HSE06 with r2SCAN's spin-orbit shift predicts that a CdBr2/Bi2Se3 van der Waals heterostructure has a calculated lower sheet's gap of 0.915 eV and a calculated upper sheet's gap of 4.38 eV.
r2SCAN+rVV10 predicts that P-31m InSiTe3(0001) on I4/mmm Ba4Sb2O(001) has a work of separation of 0.487 J/m², a shortest distance across of 3.53 Å and an interface dipole of 1.19 eV.
r2SCAN+rVV10 predicts that MgF2 (101) on top of BaO2 (110) has a work of separation of 0.696 J/m², a shortest distance across of 2.07 Å and an interface dipole of 1.71 eV.
r2SCAN+rVV10 with HSE06 band edges gives In4Se3 (010) covered by Cd (10-10) (remark: this method failed a lab check: a barrier's change between two metals on one substrate) an electron barrier of 0.00381 eV and a hole barrier of 0.619 eV.